non-crystalline In-Zn oxide of metal composition In:Zn = 1:2, In atom (neighbours O at 2.06, 2.23, 2.23, 2.25, 2.26 and 2.38 Å; nearest metal Zn at 3.00 Å; 2.68 Å from the defect) at interstitial H (charge 0; as H on metal; nearest metals Zn at 1.7 Å, Zn at 1.8 Å, In at 2.3 Å, In at 2.7 Å and Zn at 3.5 Å) by HSE06 on r2SCAN geometries (remark: a learned potential made the glass; this method's Ga and In couplings were 30 to 70% too small in two measured radicals; the isotropic part lacks core polarization; this form is never the stable one in HSE06) → isotropic ¹¹⁵In hyperfine coupling -46.3 MHz, principal ¹¹⁵In hyperfine value (smallest in size) -45.5 MHz, principal ¹¹⁵In hyperfine value (middle in size) -46.2 MHz, principal ¹¹⁵In hyperfine value (largest in size) -47.2 MHz
the reaction CHCHCC(C)O* + O* → CCHCC(C)O* + OH* on Ir(211) by rev-vdW-DF2 (remark: not checked against measurements) → reaction energy (each species adsorbed separately) 0.26 eV
dissociative ionization of gas-phase Ru(O)H2 by electron impact to give Ru(O)H⁺ + H + 2e⁻ by CCSD(T)//ωB97X-D3(BJ) (remark: not checked against measurements; some of this molecule's thresholds have a large triples correction; a ground state's spin is unsure) → thermochemical threshold energy at 0 K 11.80 eV
a 5-layer stack of BN in Ab Ca Bc Cb Bc stacking, sites lettered from the bottom, anions in capitals by rev-vdW-DF2 with spin-orbit coupling (remark: not checked against measurements) → conduction band minimum relative to the vacuum above (at M) -1.874 eV, share of the conduction band minimum on layer 1 from the bottom 31 %, share of the conduction band minimum on layer 2 from the bottom 34 %, share of the conduction band minimum on layer 3 from the bottom 23 %, share of the conduction band minimum on layer 4 from the bottom 10 %, share of the conduction band minimum on layer 5 from the bottom 2 %